Computed values

crystal; system; functional; remark; O 1s binding energy shift in the initial-state approximation, relative to the O mean in the pristine film [eV]; defect-induced initial-state shift in the O 1s binding energy of the same atom [eV]
amorphous InGaZnO4; "O atom (bonded to 1 In, 1 Ga and 2 Zn; 2.82 Å from the defect) at an O vacancy (charge +2; the missing O was bonded to 2 In and 2 Ga; nearest metals Ga at 2.2 Å, In at 2.3 Å, Ga at 2.3 Å, In at 2.7 Å and Zn at 3.0 Å)"; r2SCAN; "not checked against measurements; a learned potential made the glass; includes a lasting rearrangement of the glass; without the cell's charged background, about 0.2 eV higher per unit of positive charge; with the core hole its sign may differ"; 0.55; 0.19